At the r2SCAN level, V<sub>3</sub>GeN in No. 63 shows a cell volume per atom of 11.7 A^3/atom.
According to r2SCAN, Sr(OH)Cl in No. 186 has a cell volume per atom of 18.6 A^3/atom.